Computed values

Compound  System  Theory  Remark  Quadrupole coupling C_Q of ¹¹⁵In [MHz]  Field-gradient asymmetry η
amorphous InGaZnO4  In atom (with a share of the trapped electrons; neighbours O at 2.13, 2.15, 2.24, 2.31 and 2.52 Å; nearest metal In at 2.87 Å; 5.05 Å from the defect) at interstitial H (charge -1; as a hydroxyl; nearest metals Ga at 2.4 Å, Ga at 2.4 Å, Zn at 2.6 Å, Zn at 3.1 Å and Zn at 3.1 Å)  HSE06 on r2SCAN geometries  such values missed their lab check, which had only other elements; a learned potential made the glass; metals trap two of the electrons, and in HSE06 such forms are almost never as stable as charge +1; includes a lasting rearrangement of the glass  -272  0.27